Calculated properties

Crystal & Symmetry & Case & Method & Remark & Result \\
\hline
amorphous GaZnO_x (Ga/Zn = 1/5) & - & O atom (neighbours Zn at 1.91 Å (which has 4 O), Zn at 1.97 Å (4 O), Zn at 1.99 Å (4 O), Zn at 2.00 Å (4 O); 2.66 Å from the defect) at interstitial H (charge 0; as H on metal; nearest metals Zn at 1.8 Å, Zn at 1.8 Å, Zn at 2.6 Å, Zn at 2.7 Å and Zn at 3.1 Å) & DFT (r2SCAN) & a learned potential made the glass; the structure isn't a minimum in HSE06; this form is never the stable one in HSE06 & N$_{s}$↑ − N$_{s}$↓ in the atom's PAW sphere 0.002 electrons; p component of the local spin magnetization in the PAW sphere 0.064 electrons \\
amorphous InGaZnO_x (In/Ga/Zn molar ratio 1/1/2) & - & Zn atom (bonded to 4 O; 3.90 Å from the defect) at an O vacancy (charge 0; the missing O was bonded to 1 Ga and 3 Zn; nearest metals Ga at 1.4 Å, Zn at 1.7 Å, Zn at 2.0 Å, Zn at 2.2 Å and In at 2.9 Å) & DFT (r2SCAN) & not checked against measurements; a learned potential made the glass; with the core hole its sign may differ & Zn 1s XPS binding energy shift (initial-state approximation) referenced to the mean of all Zn sites in the defect-free film 0.06 eV; initial-state Zn 1s core-level binding energy shift relative to the same atom in the defect-free structure -0.06 eV \\
aqueous half-reaction [Cu(C4H5NO4)(H2O)3] + e⁻ ⇌ [Cu(C4H5NO4)(H2O)]⁻ + 2 H2O & - & ligand, in any protonation state: iminodiacetate & r2SCAN-D4/SMD//B3LYP-D4 with no outer waters and a literature proton hydration energy & the same calculation in ωB97M-V/SMD missed its lab check; the method's mean absolute error on like measurements is 0.26 V & E⁰ vs. standard hydrogen electrode -0.60 V \\
polar orthorhombic Pca2₁ HfO$_{2}$ with an O vacancy at the 180° domain wall on (010) & - & with the tetragonal pattern kept and the polar layers in register, at -1% biaxial strain across the polar axis, charge +2, defect at (0.25, 0.25, 0.25) of the non-polar parent's cell, 4-fold O site, one defect per 53 Å² of wall & HSE06 on r2SCAN+rVV10 geometries & not checked against measurements; uncorrected for its images' field, which can attract the wall & magnitude of the defect energy difference between the two domains 0.002 eV \\
CHC(O)CCO* fragmentation step giving CHC(C)O* + CO* on an Ir(211) slab & - & - & harmonic transition-state theory on r2SCAN+rVV10//rev-vdW-DF2 & the same calculation in rev-vdW-DF2 missed its lab check on barriers & log10(k$_{f}$/s⁻¹) at 200 °C 7.5; log10(k$_{f}$/s⁻¹) at 300 °C 8.5; log10(k$_{f}$/s⁻¹) at 400 °C 9.3; log₁₀(k_−1/s⁻¹), reverse step, per site with θ = 1 for each reacting adsorbate, T = 300 °C -8.7 \\
zinc-blende GaAs & F-43m & interstitial Fe, neutral, 2 unpaired electrons, 1e20 defects/cm³ & HSE06 (partly with r2SCAN force constants) + T-matrix and Boltzmann transport & the same calculation in r2SCAN missed its lab check; leaves out scattering by the defect's spin or reorientation & mean inverse phonon lifetime at 0.5 THz from defect-induced force-constant changes alone 0.018 ns⁻¹; mean inverse phonon lifetime at 1 THz from defect-induced force-constant changes alone 0.33 ns⁻¹; mean inverse phonon lifetime at 1.5 THz from defect-induced force-constant changes alone 2.7 ns⁻¹; mean inverse phonon lifetime at 2 THz from defect-induced force-constant changes alone 22 ns⁻¹; mean inverse phonon lifetime at 3 THz from defect-induced force-constant changes alone 31 ns⁻¹; mean inverse phonon lifetime at 4 THz from defect-induced force-constant changes alone 7.1 ns⁻¹ \\
gaseous ICN & - & name: cyanogen iodide & ωB97X-D3(BJ) & - & harmonic vibrational wavenumber (mode 1 of 4, in increasing order) 333 1/cm; harmonic vibrational wavenumber (mode 2 of 4, in increasing order) 333 1/cm; harmonic vibrational wavenumber (mode 3 of 4, in increasing order) 521 1/cm; harmonic vibrational wavenumber (mode 4 of 4, in increasing order) 2347 1/cm \\
the gas-phase dissociative electron attachment e⁻ + GeH2(OH) → GeH(OH) + H⁻ & - & - & ωB97M-V//ωB97X-D3(BJ) & not checked against measurements & thermodynamic threshold energy at 0 K 0.97 eV \\